With r2SCAN+rVV10, we obtain for the (100) surface of Fr2WOCl5 (I4mm) (7.1 Å film) a work function of 4.44 eV. With r2SCAN meta-GGA, we obtain for Au6CuAl2(0 0 1) (Fmmm) (6.2 Å thick) a work function of 4.73 eV.